Simulation summary

Task: estimate the RPBE result for Ti bulk diffusion in Mo (bcc) (remark: the same calculation in r2SCAN missed its lab check).
Answer: migration energy of the Ti–vacancy pair on Mo sites 1.32 eV